{"compound": "conversion of surface-bound cyclo[C(CHC)CHCCHCHCH] to cyclo[C(CHC)CCCHCHCH] by O adatoms, with OH* as co-product, on Ru(0001)", "method": "harmonic transition-state theory on RPBE//rev-vdW-DF2", "remark": "a much lower path may exist", "log10 of the forward rate constant in s⁻¹ at 200 °C, per site at unit coverages": -3.3, "log10 of the forward rate constant in s⁻¹ at 300 °C, per site at unit coverages": -0.2, "log10 of the forward rate constant in s⁻¹ at 400 °C, per site at unit coverages": 2.0, "log10(k_rev/s⁻¹) at 300 °C, per site at unit coverages": 2.7}
{"compound": "SiH3F adsorbed on tetragonal MoSi2(110) with mixed Mo/Si termination", "method": "rev-vdW-DF2", "remark": "this method missed its lab check on binding energies", "harmonic ΔG_ads at 200 °C, 10 Pa [eV]": -0.21, "harmonic ΔG_ads at 300 °C, 10 Pa [eV]": 0.04, "harmonic ΔG_ads at 400 °C, 10 Pa [eV]": 0.28}
{"compound": "amorphous InGaZnO_x (In/Ga/Zn molar ratio 5/1/3)", "system": "In atom (neighbours O at 2.11, 2.17, 2.17, 2.20 and 2.32 Å; H at 1.88 Å; nearest metal Ga at 3.11 Å; 1.88 Å from the defect) at interstitial H (charge -1; as H on metal; nearest metals In at 1.9 Å, In at 2.1 Å, Ga at 2.2 Å, Zn at 3.0 Å and Zn at 3.1 Å)", "method": "LAK ΔSCF on r²SCAN geometries", "remark": "not checked against measurements; a learned potential made the glass; usually not the lowest form at this charge; without the cell's charged background, about 0.2 eV higher per unit of positive charge", "core-electron binding energy shift ΔCEBE of In 3d from the In mean in the defect-free film [eV]": -0.19}
{"compound": "aqueous cleavage of the Si-O bond of Si(CH3)3-OSi(OH)3 (a cluster model of a silylated oxide or low-k film) by HO2⁻ (keeping its O-O bond)", "system": "3 additional explicit water molecules, 1 M etchant, associative mechanism", "method": "ωB97M-V/SMD//B3LYP-D4", "remark": "this method missed its lab check; in ωB97M-V/SMD it lies below a neighboring minimum, so is no barrier from that side", "G_rel of the 1st TS (forming Si–O bond, 25 °C, zero at separated reactants) [kJ mol⁻¹]": 47.0}
{"compound": "gaseous W(NtBu)(NMe2)", "system": "name: (tert-butylimido)(dimethylamido)tungsten", "method": "ωB97M-V without VV10//ωB97X-D3(BJ)", "remark": "a ground state's spin is unsure", "dipole moment [D]": 2.15}
{"compound": "SiO2 (amorphous, dried, strained and exposed Si, free OH: 1.4/nm²)", "system": "C atom (bonded to 3 C and Ru; one of 3 alike) of intact adsorbed (2,4-dimethylpentadienyl)(ethylcyclopentadienyl)ruthenium, coverage 0.69 × 10¹⁴ cm⁻²", "method": "r²SCAN+rVV10", "remark": "one small patch, and a learned potential made the glass; the surface is metastable, as it has a lower form", "minimum bond distance r_min(C–C) [angstrom]": 1.42, "longest C-C bond distance [angstrom]": 1.50, "d_C-Ru [angstrom]": 2.24, "z coordinate relative to the highest non-hydrogen atom of the slab without adsorbate [angstrom]": 4.1}
{"compound": "amorphous InGaZnO4 (cooled at 270 K/ps)", "system": "H atom (neighbours Zn at 1.68 Å (which has 4 O), Zn at 1.70 Å (4 O); nearest O at 2.40 and 2.42 Å) at interstitial H (charge 0; as H on metal; nearest metals Zn at 1.7 Å, Zn at 1.7 Å, Zn at 2.6 Å, Zn at 2.7 Å and Zn at 3.0 Å)", "method": "HSE06 on r²SCAN geometries", "remark": "a learned potential made the glass; this form is never the stable one in HSE06", "isotropic hyperfine constant A_iso of ¹H [MHz]": 637, "smallest-magnitude eigenvalue of the ¹H hyperfine matrix [MHz]": 636, "principal hyperfine parameter A_ii of ¹H (second largest in magnitude) [MHz]": 636, "strongest principal hyperfine coupling to the hydrogen-1 nucleus [MHz]": 638}
{"compound": "amorphous Al2O3 surface with an OH density of 7.2 nm⁻²", "system": "reaction O-H* + SiCl4 → O-SiCl3* + HCl, 10 Pa gas pressure, 1.11 nm² cell", "method": "transition-state theory on HSE06-D3(BJ)//r²SCAN+rVV10", "remark": "r2SCAN+rVV10 missed its lab check on sticking probabilities; a higher saddle may lie on the way; includes a surface proton's move; one patch of a glass that a learned potential made; other bonds change too; the slab has a lower form", "log10(r_net / s⁻¹) per site at 150 °C, competing reactions neglected": 4.3, "log10(r_net / s⁻¹) per site at 250 °C, competing reactions neglected": 4.2, "log10(r_net / s⁻¹) per site at 350 °C, competing reactions neglected": 4.2, "log10(r_net / s⁻¹) per site at 450 °C, competing reactions neglected": 4.1}
{"compound": "TiAl grown by thermal ALD on Al-terminated γ-TiAl(110) with sequential pulses of Ti(CH3CH(CH3)O)4, AlCl3 and finally H2", "system": "doses: 10 Pa for 2 s then 100 Pa for 10 s then 100 Pa for 10 s, with 5 s purges", "method": "a mean-field microkinetic model on optB88-vdW//rev-vdW-DF2 (worse than guessing on published processes)", "remark": "this model missed its lab check; the model has no sink for the precursor's carbon, so any that stays limits growth; saturation is unsure, as dense layers rebuild the surface; etching, with solid Al2O3 favoured; that may be false, as this functional puts deposition too far uphill; the amount may depend on the film's assumed reach", "net Al growth per cycle at 300 °C [atoms/nm²]": -6.6, "net Ti growth per cycle at 300 °C [atoms/nm²]": -6.6}
{"compound": "interstitial H in amorphous In-Ga-Zn-O with an In:Ga:Zn atomic ratio of 2:2:1", "system": "E_F = E_CBM, μ = ½E(H2)", "method": "hybrid DFT (HSE06)", "remark": "a learned potential made the glass; not checked against measurements; some of its traps are shallow in r2SCAN, and may ionise in a larger cell", "formation energy standard deviation among defect sites, charge -1 [eV]": 0.47}
{"compound": "Pd + W system (two neutral atoms in free space)", "system": "lowest state found, referenced to the free atoms", "method": "scalar-relativistic MP2", "remark": "not checked against measurements", "pair potential V(r) at r = 0.9 Å [eV]": 390.1, "pair potential V(r) at r = 1 Å [eV]": 234.0}
{"compound": "Na + Se system (two neutral atoms in free space)", "system": "lowest state found, referenced to the free atoms", "method": "scalar-relativistic CCSD(T)", "remark": "not checked against measurements", "pair potential V(r) at r = 1.1 Å [eV]": 39.57, "pair potential V(r) at r = 1.2 Å [eV]": 26.80, "pair potential V(r) at r = 1.3 Å [eV]": 18.50, "pair potential V(r) at r = 1.4 Å [eV]": 12.76, "pair potential V(r) at r = 1.5 Å [eV]": 8.595, "pair potential V(r) at r = 1.6 Å [eV]": 5.506}
{"compound": "B3-type AlN with cation-site occupancies of 16.7% Ca and 16.7% Hf", "system": "zero stress, one Al32Ca8Hf8N48 special quasirandom structure (SQS)", "method": "DFT (r2SCAN)", "remark": "not checked against measurements", "a-axis lattice constant [angstrom]": 4.604}
{"compound": "reaction SiH(OSiH3)(g) + e⁻ → SiH⁺(g) + SiH3O⁻(g) + e⁻", "method": "r²SCAN-D4//ωB97X-D3(BJ)", "remark": "not checked against measurements", "thermochemical reaction threshold ΔE(0 K) [eV]": 10.16}
{"compound": "NH2/NH-terminated amorphous Si3N4 (4.3 NH2/nm², 4.3 NH/nm²)", "system": "reaction N-H* + Ru(EtCp)2 → N-Ru(EtCp)* + EtCpH (Ru(EtCp)2 = bis(ethylcyclopentadienyl)ruthenium) at a full inhibitor layer of HCOOH (bound by HCOOH + NH2* → CHO2* + NH3; 4.3 per nm²), less one molecule per cell,, supercell area of 1.16 nm²", "method": "r²SCAN+rVV10", "remark": "not checked against measurements; an unconfirmed saddle; crowded by its periodic images; its edge-sharing tetrahedra may be unusually reactive; one patch of a glass that a learned potential made; the slab has a lower form", "ΔE‡ (from the adsorbed state) [eV]": 2.98}
{"compound": "hydrogenated amorphous silicon nitride (SiN:H) with 20% H (modelled as Si44N62H26)", "system": "reaction Si-N + H2O → Si-OH + H-N of one molecule with one Si-N bond, at one 1.8 Å bond picked as typical, with the attacked Si bonded to 4 N, and the leaving N to 3 Si at angles of 113° and 140° to the bond, at the transition state", "method": "r²SCAN+rVV10", "remark": "the glass is a bond-switching model; the attacked bond doesn't fully break", "partial-Hessian imaginary frequency (remaining host atoms fixed) [cm-1]": 1041, "r(Si_attacked–N_leaving) [angstrom]": 1.97, "Si–O distance (attacked atom to the molecule's O) [angstrom]": 1.97, "distance between the attacking molecule's oxygen and the transferring hydrogen [angstrom]": 1.23, "internuclear distance r from the migrating H to the leaving-group N [angstrom]": 1.26}
{"compound": "interstitial Mg in p-OSG (SiCOH), CH3/Si = 2/3", "system": "E_F = E_g/2 above the VBM", "method": "r²SCAN+rVV10 on r²SCAN geometries", "remark": "not checked against measurements; the glass is a bond-switching model", "stable charge state q [e]": 2}
{"compound": "HCHO* on Al/Co-terminated CoAl(110)", "method": "RPBE//rev-vdW-DF2", "remark": "the same calculation in rev-vdW-DF2 missed its lab check", "binding energy to the surface (negative if bound) [eV]": -0.89, "reaction energy to form it from the gases CH4, H2O and H2 [eV]": 1.47}
{"compound": "a-Al2O3/a-InGaZnO4 stack", "system": "O atom (bonded to 2 Zn at 2.03 to 2.08 Å and 2 In at 2.11 to 2.14 Å; 7.0 Å into the amorphous InGaZnO4 from the interface) in a stack", "method": "hybrid DFT (HSE06)", "remark": "one small model of the interface", "ground-state intrinsic atomic orbital (IAO) charge on the oxygen atom [e]": -1.05}
{"compound": "gas-phase DEA reaction SbH2Br + e⁻ → SbHBr + H⁻", "method": "ωB97M-V//ωB97X-D3(BJ)", "remark": "not checked against measurements", "thermochemical reaction threshold ΔE(0 K) [eV]": 1.90}
{"compound": "vacant S site near the amorphous Al2O3/monolayer MoS2 interface", "system": "1.5 Å inside the 1L-MoS2 from interface 2, site with 3 bonds to Mo", "method": "r²SCAN+rVV10", "remark": "one site in one model; shallow levels aren't counted; a nearby site is lower; a lower state of another sort isn't counted; a broken-symmetry spin state", "most stable charge state for E_F at the valence band maximum of monolayer MoS2 [e]": 0.00, "charge state with the lowest formation energy for E_F at the CBM of ML MoS2 [e]": -1}
{"compound": "gas-phase DEA pathway from ZrCl2(NH2) to the fragment anion NH2⁻ and its neutral counterpart ZrCl2", "method": "r²SCAN-D4//ωB97X-D3(BJ)", "remark": "not checked against measurements", "thermochemical reaction threshold ΔE(0 K) [eV]": 3.89}
{"compound": "Cl + K system (two neutral atoms in free space)", "system": "lowest-energy electronic solution found, classical scattering integral over the repulsive part of the pair potential, energy as E_CM", "method": "scalar-relativistic ωB97M-V", "remark": "not checked against measurements", "σ_MT(E = 100 eV) [Å²]": 3.54, "σ_MT(E = 300 eV) [Å²]": 2.02, "σ_MT(E = 1000 eV) [Å²]": 0.885, "σ_MT(E = 3000 eV) [Å²]": 0.382}
{"compound": "M-phase (P21/c) ZrO2 (001) film with 2 layers of metal ions and vacuum on both sides", "system": "27 Å² surface cell, 2 H2O added to each of the top and bottom faces", "method": "PBEsol on r²SCAN+rVV10 geometries", "remark": "not checked against measurements", "energy with respect to the bulk monoclinic (P21/c) phase and isolated H2O at 0 K [meV per cation]": -113.5}
{"compound": "Si-I", "system": "Te_Si-In_Si associate, charge +1, atom: Te with 3 Si at 2.59 Å and 1 In at 2.85 Å, part of the defect", "method": "PBEsol ΔSCF on r²SCAN geometries", "remark": "such values missed their lab check, which had only other elements; one k-point can split like atoms by about 0.3 eV", "Te 3d binding energy minus that of tellurium substituting for silicon in charge state +2 [eV]": -0.62}
{"compound": "amorphous In-Ga-Zn oxide (In:Ga:Zn = 5:1:6)", "system": "Zn atom (bonded to 5 O at 2.00 to 2.24 Å), defect-free, quenched sample 4", "method": "HSE06 on r²SCAN geometries", "remark": "such values missed their lab check; a learned potential made the glass", "electric quadrupole interaction constant C_Q(⁶⁷Zn) [MHz]": 17.9}
{"compound": "Cu_4 on single-layer WS2", "system": "unreacted on the surface", "method": "rev-vdW-DF2", "remark": "the same calculation in r2SCAN+rVV10 missed its lab check", "energy of the heaped or upright form less the flat-lying form [eV]": 0.00}
{"compound": "Ne + Sr system (two neutral atoms in free space)", "system": "lowest state identified, atoms colliding head-on, vs. initial relative kinetic energy", "method": "scalar-relativistic r²SCAN", "remark": "not checked against measurements", "classical turning point at 1000 eV [angstrom]": 0.461, "classical turning point at 3000 eV [angstrom]": 0.3009}
{"compound": "AsH3 on the pristine bixbyite Y2O3 (111) surface", "system": "coverage 0.52 per nm², reacted: split into AsH2 (on Y) and H (on O), 1 As-H bond opened", "method": "ωB97M-V//r²SCAN+rVV10", "remark": "not checked against measurements; other products may be lower", "reactive adsorption energy from the gas (negative if exothermic) [eV]": -2.05}
{"compound": "gaseous PtCl(CO)2", "system": "name: dicarbonylchloroplatinum", "method": "ωB97M-V//ωB97X-D3(BJ)", "RMS radius of the orbital vacated by vertical ionization [angstrom]": 1.8}
{"compound": "gas-phase reaction HfCl3(hmds) → HfCl3 + hmds", "system": "hmds: bis(trimethylsilyl)amido", "method": "CCSD(T)//PBE0-D3(BJ)", "remark": "not checked against measurements", "bond dissociation enthalpy (BDE) at 298 K [kJ mol⁻¹]": 488.3}
{"compound": "Br adlayer on the mixed Hf/N-terminated HfN(100) surface", "system": "A = 1.03 nm²", "method": "optB88-vdW//rev-vdW-DF2", "remark": "not checked against measurements; the program warned about an electronic state", "E_form per adsorbate (mean, 8.8 nm⁻², Br2(g) reference) [eV]": -2.58}